bare Pt(111), reaction RuCpEt(CO)2 → Ru(C5H5)Et(CO)* + CO* (RuCpEt(CO)2 = dicarbonyl(cyclopentadienyl)(ethyl)ruthenium), 1.07 nm² cell | r2SCAN+rVV10 (remark: its electronic state is in doubt) | net Bader charge of the reacting Pt atom at the TS 0.07 e | net Bader charge of the reacting Ru atom at the TS 0.76 e | net Bader charge of the reacting C atom at the TS 1.02 e
1L-MoS$_2$ on polar 1L α-In$_2$Se$_3$, √7×√7 on 2×2 cells, rotated by 19°, the polar layer strained to fit, the polar layer's dipole towards MoS2, which lies on its fourfold side | HSE06 on r2SCAN+rVV10 geometries (remark: not checked against measurements) | valence band maximum relative to the vacuum above (at 0.82 of the way from Γ to M in the supercell's folded zone) -5.834 eV | share of the VBM partial charge density in layer 1 from the bottom 100 % | share of the VBM partial charge density in layer 2 from the bottom 0.00 % | conduction band edge E$_c$ at the supercell Γ point with respect to the vacuum above the slab -4.399 eV | proportion of the conduction-band-edge state localised in layer 1 from the bottom 95 % | proportion of the conduction-band-edge state localised in layer 2 from the bottom 5 %
hydroxylated monoclinic HfO2(-111), with 2.3 terminal OH and 2.3 bridging OH per nm², C atom (bonded to 2 H, N and C) of intact adsorbed (3-aminopropyl)triethoxysilane, coverage 0.76 per nm² | r2SCAN ΔSCF on r2SCAN+rVV10 geometries (remark: not checked against measurements; partly dissociated, with a bond stretched by over 18%; a bond of the surface opens) | core-level C 1s binding-energy shift (relative to C bonded to 2 H, N and C in gaseous APTES) 0.10 eV | initial-state part of the C 1s shift (relative to C bonded to 2 H, N and C in gaseous APTES) 1.21 eV | final-state (screening) part of the C 1s shift (relative to C bonded to 2 H, N and C in gaseous APTES) -1.11 eV
amorphous InGaZnO4 of low density (5.53 g/cm³), O atom (bonded to 1 In, 1 Ga and 2 Zn; 2.64 Å from the defect) at an O vacancy holding one H (charge +1; as H on metal; the missing O was bonded to 1 Ga and 3 Zn; nearest metals Ga at 1.9 Å, Zn at 2.1 Å, Zn at 2.7 Å, Zn at 3.3 Å and Zn at 3.4 Å) | r2SCAN meta-GGA (remark: such values missed their lab check; a learned potential made the glass) | C_Q (e²qQ/h) of ¹⁷O 1.70 MHz | asymmetry parameter η of the electric field gradient tensor 0.56
amorphous mixed oxide of indium, gallium and zinc in the atomic proportions 1:2:1, In atom (bonded to 5 O at 2.06 to 2.23 Å), defect-free, melt-quenched sample 1 | HSE06 on r2SCAN geometries (remark: such values missed their lab check, which had only other elements; a learned potential made the glass) | C_Q(¹¹⁵In) -220 MHz
molybdenite (moly disulfide) (P6$_3$/mmc), point defect $\mathrm{Fe_{Mo}}$, Δμ$_i$ = 0 for all elements, relative to the elemental phases | HSE06 hybrid DFT (remark: a hybrid suits this metal reservoir poorly; not checked against measurements) | E$_{form}$ (E$_F$ at midgap) 3.71 eV | preferred defect charge q with the electron chemical potential at mid-gap 0.00 e | formation energy E$_f$ of the defect with charge 0 for a Fermi level at the top of the valence band 3.71 eV | formation energy E$_f$ of the defect with charge -1 for a Fermi level at the top of the valence band 4.45 eV | formation energy E$_f$ of the defect with charge -2 for a Fermi level at the top of the valence band 5.31 eV
the aqueous cleavage of the Sn-O bond of Sn(OH)3-OSn(OH)2CH3 (a cluster model of a tin-oxo resist) by acid hydrolysis with H3O⁺, 3 further explicit waters, etchant at 1 mol/L, hydrolysis | ωB97M-V/C-PCM//B3LYP-D4 (remark: this method missed its lab check; includes the metal's uptake of water; the metal may hold too few waters; forms with a further bridge, which can be much lower, were left out) | ΔG(separated reactants → reactant complex) at 25 °C -58.0 kJ/mol | Gibbs energy of the activated complex for tin–oxygen bond rupture minus that of the isolated reactants at 25 °C 2.2 kJ/mol | free energy of the product complex with respect to the isolated reactants at 25 °C -25.3 kJ/mol
amorphous gallium zinc oxide with an atomic Ga:Zn ratio of 2:1, Zn atom (bonded to 4 O at 1.91 to 2.12 Å), defect-free, melt-quenched sample 1 | r2SCAN meta-GGA (remark: such values missed their lab check; a learned potential made the glass) | electric quadrupole interaction constant C_Q(⁶⁷Zn) 24.3 MHz | asymmetry parameter η of the electric field gradient tensor 0.71
(101) surface of α-cristobalite SiO$_2$ with a single-silanol density of 4.9 nm⁻², N atom (in C4H12NO3Si; bonded to 2 C and Si; accepting an H bond from O) of the adsorbed product of the step O-SiMe2(NMe2)* + O3 → O-SiMe(NMe2)(CH2-OOOH)* (earlier: SiMe2(NMe2)2 binds at O-H and loses NMe2 as HNMe2), adsorption density 0.61 nm⁻² | HSE06 ΔSCF on r2SCAN+rVV10 geometries (remark: its lab check passed, but had no case like this; the product may have lower forms) | N 1s binding energy (referenced to the vacuum level of the adsorbate-free surface, calibrated to one measured line) 404.56 eV
reaction NiCp(NO)* + H* → Ni(NO)* + CpH* on Ni-terminated δ-Ni2Si(100) (axes b < a < c) | harmonic transition-state theory on rev-vdW-DF2 (remark: this method missed its lab check on barriers; the saddle is only one stage's, and another may be higher; DFT didn't follow the whole path) | log10 of the site-normalized forward rate constant in s⁻¹ at unit coverages, 200 °C 6.6 | log10 of the site-normalized forward rate constant in s⁻¹ at unit coverages, 300 °C 7.6 | log10 of the site-normalized forward rate constant in s⁻¹ at unit coverages, 400 °C 8.4 | log₁₀(k_−1/s⁻¹), reverse step, per site with θ = 1 for each reacting adsorbate, T = 300 °C 7.1
bare Cu(111), C atom (bonded to 2 O and C) of intact adsorbed tBuCOOH, coverage 1.14 per nm² | r2SCAN ΔSCF on r2SCAN+rVV10 geometries (remark: its lab check passed, but had no case like this) | Fermi-referenced C 1s XPS binding energy calibrated to a single measured peak 287.57 eV
initially bare Ru(0001), after adsorbing 15.9 O per nm², reaction 1/2 O2(g) → O(surface), 0.76 nm² cell | RPBE//r2SCAN+rVV10 (remark: r2SCAN+rVV10 missed its lab check) | mean reaction energy between zero coverage and this coverage -1.77 eV | mean differential reaction energy over the coverage step from 11.9 per nm² to this coverage -0.97 eV
gas-phase electron-impact dissociative ionization MoF$_2$Cl + e⁻ → Cl⁺ + MoF$_2$ + 2e⁻ | PBE0-D3(BJ)//ωB97X-D3(BJ) (remark: not checked against measurements) | 0 K thermochemical limit for the reaction 17.12 eV
F-terminated α-Al$_2$O$_3$(0001) (15.3 F/nm²), reaction Al* + 3 F* + NH3(g) → Al vacancy + AlF3(NH3)(g) at a top Al atom (originally bonded to 3 O and 3 F), periodic surface cell, 1.37 nm² in area | rev-vdW-DF2//r2SCAN+rVV10 (remark: not checked against measurements) | overall reaction energy per removed atom 2.30 eV
the gas-phase dissociation HfCp2(OMe)2⁻ → HfCp(OMe)2 + Cp⁻ | ωB97M-V//ωB97X-D3(BJ) (remark: not checked against measurements; more diffuse functions might bind the anion more; the ion is at best metastable) | E$_{diss}$ at 0 K 1.52 eV
Co$_2$Al$_9$ (P2$_1$/c) | RPBE//rev-vdW-DF2 | formation enthalpy -0.3 eV per atom; vs expt.: formation enthalpy -330 kJ/mol